First-principles data

Task: estimate the r2SCAN result for a C interstitial defect in cubic tungsten mononitride (WN) (#221) (most stable position, C coordination: 6 W).
Answer: d_min(C-W) 2.16 Å and distance from C to the nearest ideal W lattice site 2.05 Å